Simulation summary

The (010) face of In2TeMoO8 (Cmmm) (thickness t = 6.9 Å) was studied in r²SCAN+D3(BJ)-ATM, where its electron affinity equals 4.63 eV. Within HSE06, the (010) surface of Ca2PF (Pmmn) (10.6 Å film) is found to have an electron affinity of 1.94 eV. Cu(Pt) in Zr4PtAg (P4/mmm) (site fraction 1/4) was studied in PET-OMat-S (machine-learned potential), where its substitution energy equals 1.74 eV. Within PET-OMat-S (machine-learned potential), Ba2Pt5Au5 (Pmmm) is found to have a bulk modulus of 110 GPa.